Calculated properties

1. interstitial O₂ molecule in InGaZnO₄ (amorphous, 270 K/ps cooling): r2SCAN (remark: a learned potential made the glass; not checked against measurements; it may sooner change its charge at most sites; a lower hop is often missed; one hop doesn't show how mobile it is) standard deviation across sites next to voids of the minimum single-jump diffusion barrier of O₂ (q = 0) 1.31 eV